At the r²SCAN level, Sr5Si6 (Cmmm) shows an interband part of Im ε(ω) at a photon energy of 3 eV of 12 and an interband part of Im ε(ω) at a photon energy of 5 eV of 7.8.